Mn on Ga's site in GaAl7N8 (space group Cm) (an ordered alloy) was studied in DFT (r2SCAN), where its distance from the Mn atom to its nearest neighbour, N (charge +2) equals 1.81 Å, its displacement of the Mn atom from the lattice site (charge +2) equals 0.02 Å, its distance from the Mn atom to its nearest neighbour, N (charge +1) equals 1.88 Å, its displacement of the Mn atom from the lattice site (charge +1) equals 0.05 Å, its distance from the Mn atom to its nearest neighbour, N (charge 0) equals 1.92 Å and its displacement of the Mn atom from the lattice site (charge 0) equals 0.01 Å.